First-principles data

## yttrium scandium indium nitride (Y2ScInN4) (No. 139)
DFT (r2SCAN) results
ΔE relative to the I-4m2 configuration: 3.999 meV atom⁻¹